Computed values

formula & space group & system & functional & remark & result \\
\hline
BaNiO2 & Cmcm & Ir substituting for Ni, 12.5% Ir & HSE & doubtful: a hybrid seldom loses a moment, so this one has probably kept a false state from its start & calculated widest gap near the Fermi level 1.402 eV; calculated gap between filled and empty levels 0.000 eV; net spin moment of the cell 0.000 μB; largest spin moment on one atom 0.000 μB \\
ordered GaTe$_{0.25}$S$_{0.75}$ & Cm, monoclinic & freestanding sheet, 2-layer stack & HSE06+D3 & - & calculated smallest direct gap 1.979 eV \\
wolframite-type InVO4 & P2/c & Na substituting for In, 1 in 4 & GGA-PBEsol & - & net spin moment of the cell 2 μB; largest spin moment on one atom 0.509 μB \\
SrZn2F6 & P-31m & (11-20) surface, 8.0 Å film & HSE & - & calculated smallest direct gap 6.693 eV \\